Calculations on the reaction Hf(NH2)Cp2Cl2* → Hf(NH2)Cp2Cl* + Cl* on Hf/N-terminated HfN(100) with rev-vdW-DF2 yield a dTS(Hf-Cl), breaking bond of 3.67 Å, a transition-state imaginary-mode wavenumber with immobile slab atoms, sign dropped of 52 cm-1, a q_ads(TS), net Bader charge of -2.02 e and a zero-point energy correction to the forward activation energy of -0.02 eV.